Calculated properties

orthorhombic La2 S1 Te2 (Cmc21) by HSE06 => lattice parameter along the a axis 4.540 Å, unit cell dimension b 17.80 Å, cell length c 8.255 Å, crystal density 5.628 g/cm3, mean nearest-neighbour (NN) spacing 2.983 Å, shortest interatomic contact 2.780 Å
Ca2ScMoO6 (C2/m), Ta substituting for Mo, 1 in 4 by r2SCAN => lattice parameter along the a axis 9.553 Å, unit cell dimension b 5.617 Å, cell length c 5.576 Å, average bond length at the dopant site (6 nearest neighbors) 1.984 Å, change in average atomic volume 0.486 %
trigonal Co1 Hf2 Ni2 Si4 (P3m1) by r2SCAN => lattice parameter along the a axis 3.848 Å, cell length c 10.57 Å
orthorhombic La5 Ru2 Zn1 (Fmmm), barium-for-lanthanum substitution (3-fold site), substitution level 1/20 by PBEsol => lattice parameter along the a axis 11.05 Å, unit cell dimension b 11.14 Å, cell length c 13.81 Å, average bond length at the dopant site (3 nearest neighbors) 3.242 Å, change in average atomic volume 1.207 %
Mg2SnGeN4 (Pmn21), In substituting for Mg, 1 in 8 by r2SCAN => lattice parameter along the a axis 6.623 Å, unit cell dimension b 5.873 Å, cell length c 5.371 Å, average bond length at the dopant site (4 nearest neighbors) 2.158 Å, change in average atomic volume 2.471 %
rhombohedral Ag2 Ba1 Pd1 (R-3m) by r2SCAN => lattice parameter along the a axis 4.683 Å, cell length c 16.45 Å, crystal density 7.324 g/cm3, mean nearest-neighbour (NN) spacing 2.868 Å, shortest interatomic contact 2.747 Å
Al (I4/mmm), Cd substituting for Al, 1 in 36 by r2SCAN => lattice parameter along the a axis 2.820 Å, cell length c 4.042 Å, average bond length at the dopant site (12 nearest neighbors) 2.884 Å, change in average atomic volume 1.279 %
orthorhombic Al1 Ga1 Sb2 (C222), arsenic-for-antimony substitution, substitution level 1/16 by r2SCAN (remark: doubtful: the cells may differ in a second way, such as a distortion that only some of them made, so their differences needn't come from the stated change) => lattice parameter along the a axis 3.164 Å, average bond length at the dopant site (6 nearest neighbors) 2.814 Å, change in average atomic volume -1.280 %
Pt2Sn3 (P63/mmc), Ga substituting for Sn (10-fold site), 16.7% Ga by r2SCAN => lattice parameter along the a axis 4.288 Å, cell length c 13.09 Å, average bond length at the dopant site (10 nearest neighbors) 2.967 Å, change in average atomic volume -3.506 %
orthorhombic CaSnO3, sulfur-for-oxygen substitution (next to 2 Ca and 2 Sn), substitution level 1/24 by HSE06 => lattice parameter along the a axis 5.662 Å, unit cell dimension b 8.102 Å, cell length c 5.551 Å, average bond length at the dopant site (4 nearest neighbors) 2.496 Å, change in average atomic volume 3.257 %
monoclinic N1 O2 Sr1 Ta1 (Pm) by r2SCAN => lattice parameter along the a axis 5.777 Å, unit cell dimension b 3.986 Å, cell length c 9.089 Å
Ag3CuCo2Sn2 (R-3m) by PBEsol => lattice parameter along the a axis 4.400 Å, cell length c 21.89 Å
Ti2AlN MAX phase, platinum-for-aluminum substitution, with 12.5% platinum by r2SCAN => lattice parameter along the a axis 2.975 Å, cell length c 13.61 Å, average bond length at the dopant site (12 nearest neighbors) 2.899 Å, change in average atomic volume -0.212 %
trigonal N2 Sc3 (P-3m1), carbon-for-nitrogen substitution, substitution level 1/14 by r2SCAN => lattice parameter along the a axis 3.219 Å, cell length c 7.943 Å, average bond length at the dopant site (6 nearest neighbors) 2.250 Å, change in average atomic volume 0.800 %
triclinic Cl2 Pt1 Te1 (P-1) by r²SCAN+rVV10 => lattice parameter along the a axis 3.966 Å, unit cell dimension b 6.757 Å, cell length c 7.719 Å, crystal density 6.671 g/cm3, mean nearest-neighbour (NN) spacing 2.465 Å, mean interlayer distance 7.360 Å
tetragonal Cu1 Ni5 Te8 (I-4m2) by r2SCAN => lattice parameter along the a axis 7.588 Å, cell length c 10.73 Å
monoclinic Fe2 Mg1 O4 (P2/m) by PBEsol (remark: doubtful: a label or description may not fit the structure that was computed) => lattice parameter along the a axis 5.176 Å, unit cell dimension b 3.062 Å, cell length c 5.207 Å
tetragonal Cu1 Ir2 Sc3 (P4/mmm) by r2SCAN => lattice parameter along the a axis 3.162 Å, cell length c 10.04 Å
hexagonal Ba3 In5 (P63/mmc), lead-for-indium substitution (3-fold site), substitution level 1/20 by r2SCAN => lattice parameter along the a axis 6.371 Å, cell length c 15.55 Å, average bond length at the dopant site (3 nearest neighbors) 3.138 Å, change in average atomic volume 0.157 %
CaSb2F12 (C2) by r²SCAN+D3(BJ) => lattice parameter along the a axis 5.147 Å, unit cell dimension b 8.857 Å, cell length c 9.640 Å, crystal density 3.936 g/cm3, mean nearest-neighbour (NN) spacing 1.920 Å, conventional-cell β 100.8 degrees
rhombohedral La1 Ti2 Zn9 (R-3m), zirconium-for-titanium substitution, with 25% zirconium by r2SCAN => lattice parameter along the a axis 5.217 Å, cell length c 25.12 Å, average bond length at the dopant site (15 nearest neighbors) 3.041 Å, change in average atomic volume 1.413 %
orthorhombic BeSiN2 (Pna21), Re substituting for Si, 1 in 8 by HSE06 => lattice parameter along the a axis 5.050 Å, unit cell dimension b 5.782 Å, cell length c 4.657 Å, average bond length at the dopant site (4 nearest neighbors) 1.955 Å, change in average atomic volume 2.632 %
monoclinic Al1 Ga1 Li2 Se4 (C2) by HSE06 => lattice parameter along the a axis 8.300 Å, unit cell dimension b 10.80 Å, cell length c 5.872 Å, crystal density 3.803 g/cm3, mean nearest-neighbour (NN) spacing 2.436 Å, mean Ga–neighbor distance (4 nearest neighbors) 2.417 Å
hexagonal C1 N2 Nb2 W1 (P-6m2), phosphorus-for-nitrogen substitution, substitution level 1/8 by r2SCAN => lattice parameter along the a axis 2.982 Å, cell length c 8.767 Å, average bond length at the dopant site (6 nearest neighbors) 2.351 Å, change in average atomic volume 3.925 %